DFT results

Q: What does HSE06@PBE give for Zn₂HfSnO₆ (R3) (ε_[112̄0] = +0.5%, uniaxial)?
A: The calculated min. direct gap is 4.545 eV.

Task: estimate the LDA result for Na4Mg2SeS3 (Fmm2) (+3% uniaxial strain along [010]).
Answer: calculated min. direct gap 2.307 eV